First-principles data

| Compound | Space group | System | Functional | Remark | Result |
|---|---|---|---|---|---|
| Au₂InBS₄ | #82 | on the lattice of Ag2InBS4 | HSE06 | - | average distance from each atom to its closest neighbor 2.167 Å; average Au-site bond length (4 nearest neighbors) 2.562 Å |
| BiNbO4 | Cmc21 | +2% uniaxial strain along [100], other dimensions held | HSE06 | - | average distance from each atom to its closest neighbor 1.999 Å; shortest Bi–X distance (X in the first shell) 2.207 Å; maximum first-shell Bi–neighbour separation r_max 2.759 Å |
| BaIrGa₂ | #65 | - | r2SCAN | doubtful | average distance from each atom to its closest neighbor 2.756 Å |
| Sc₅Sb₄Se | #87 | on the lattice of Sc5Sb4Te | r2SCAN | - | average distance from each atom to its closest neighbor 2.911 Å; average Se-site bond length (6 nearest neighbors) 2.905 Å |